Calculated properties

Ba3Sn2 [P4_32_12]; HSE; computed smallest direct gap 0.964 eV
BaRhTeO6 [P312], (11-20) surface, 10.5 Å thick layer; HSE; computed smallest direct gap 2.418 eV
Sr3PbTe4 [P4/mmm], (110) surface, 13.1 Å thick layer; LDA; computed smallest direct gap 1.700 eV
YAgS2 [C2/m], (001) surface, 12.2 Å thick layer; HISS+SOC; computed smallest direct gap 2.296 eV
CsClF2 [C2/m], (100) surface, 12.5 Å thick layer; HSE; computed smallest direct gap 5.812 eV
ZrSHCl [R3m], two-dimensional structure, 1-layer slab; r2SCAN+D3(BJ); computed smallest direct gap 2.541 eV
α-magnesium sesquicarbide, (001) surface, 9.3 Å thick layer; LDA; computed smallest direct gap 0.972 eV
SiGe [Pnnm], (010) surface, 11.8 Å film, hydrogen-capped; GGA-PBEsol; computed smallest direct gap 0.898 eV
AlBN2 [Pc], (010) surface, 5.6 Å thick layer; HSE; computed smallest direct gap 4.208 eV
In3P2As [C2], (100) surface, 18.9 Å thick layer; PBEsol+D3; computed smallest direct gap 0.700 eV
Sr5Se4Te [I4/m], (100) surface, 5.0 Å thick layer; HSE12s+SOC; computed smallest direct gap 3.004 eV
Hg2ZnSe3 [P3m1], (11-20) surface, 6.3 Å film; r²SCAN; computed smallest direct gap 1.293 eV
MgCd2STe2 [Cm], (010) surface, 8.8 Å film; HISS+SOC; computed smallest direct gap 2.940 eV
Mg2GeSiO6 [P2_1/c], (010) surface, 10.1 Å thick layer; LDA; computed smallest direct gap 2.935 eV
MgZrNi2Bi2 [I-42d], (110) surface, 8.7 Å thick layer; r²SCAN (remark: doubtful: the gap is so narrow that the bands may be crossed or inverted); computed smallest direct gap 0.109 eV
BaTiV2O8 [P-3m1]; HSE; computed smallest direct gap 3.826 eV
cobalt phosphoselenide [P2_13]; HSEsol; computed smallest direct gap 1.971 eV
gallium monoxide [P4_12_12]; mTASK; computed smallest direct gap 5.385 eV
SnGeSeTe [R3m], (11-20) surface, 10.5 Å thick layer; GGA-PBEsol; computed smallest direct gap 0.538 eV
InSbO3 [R3m], (11-20) surface, 5.9 Å film; HSE (remark: doubtful: the cells may differ in a second way, such as a distortion that only some of them made, so their differences needn't come from the stated change); computed smallest direct gap 4.298 eV
LaAuAsH [P3m1], (11-20) surface, 13.0 Å thick layer; r²SCAN; computed smallest direct gap 0.741 eV
Cs2NaScH6 [Fm-3m]; N12-SX; computed smallest direct gap 4.275 eV
CuGa2AsSe2 [Cmc2_1], (100) surface, 11.9 Å thick layer; PBEsol+D3(BJ); computed smallest direct gap 0.484 eV
K5LiSb2 [R-3m], (10-10) surface, 5.1 Å thick layer; HSE; computed smallest direct gap 0.457 eV